hybrid DFT (HSE06) predicts that trigonal Cd2Mg2SeTe3 [P3m1] has a calculated smallest direct gap of 2.021 eV.
r2SCAN0 gives trigonal In2N3Sc [P3m1] a calculated smallest direct gap of 2.547 eV.